DFT (r2SCAN) predicts that InGaP$_{2}$ in P3m1, No. 156 has a mean atomic volume of 23 Å3/atom. r2SCAN+D3(BJ) gives TeCl$_{3}$ in Cm, No. 8 a mean atomic volume of 30 Å3/atom.